Calculated properties

HSE06 hybrid DFT gives the (1 0 0) surface plane of InSc5N6 [No. 12] (6.8 Å film) an electron affinity χ of 2.36 eV. rev-vdW-DF2 predicts that BeFeCo2 [Fm-3m] has a volume per atom of 9.9 Å3/atom. r2SCAN meta-GGA predicts that the (1 1 0) surface plane of AlRu2Ti [No. 123] (4.3 Å film) has a surface energy γ of 2.61 J/m^2. DFT-LDA predicts that GaAlAsBi [No. 160] has a unit-cell edge length a of 4.206 Å and a c lattice constant of 20.71 Å. r2SCAN meta-GGA gives the (1 1 0) surface plane of zinc blende InSb (11.7 Å film) a nearest-neighbor distance averaged over all atoms of 2.827 Å, a vertical distance between the film's topmost and bottommost nuclei of 9.823 Å and a closest atom–atom distance of 2.807 Å. DFT (PBEsol) predicts that the (11-20) surface of CdZnTe2 [R3m] (6.6 Å film) has an ionisation energy of 5.24 eV. DFT (PBE) predicts that a freestanding sheet of Ga5AlSe6 has an in-plane ⟨Y2D⟩ of 66.05 N/m. DFT (PBEsol) predicts that CuSrSb [No. 194] has a volume per atom of 25.3 Å3/atom.